Computed values

Task: estimate the optB88-vdW result for tantalum-site tin (site 2 of 2) in 4Hb-TaS₂ (1 in 12).
Answer: substitution energy 4.69 eV

Q: What does SCAN0 give for a neutral gallium vacancy defect (next to 1 As and 3 Sb) in In₅Ga₂AsSb₆ (Cm) (42-atom cell) (remark: doubtful: a hybrid seldom loses a moment, so this one has probably kept a false state from its start)?
A: The calculated HOMO-LUMO energy gap ΔE_HL is 0.000 eV, the net spin magnetisation per cell is 0.000 Bohr magnetons and the maximum spin magnetic moment on a single atom is 0.042 Bohr magnetons.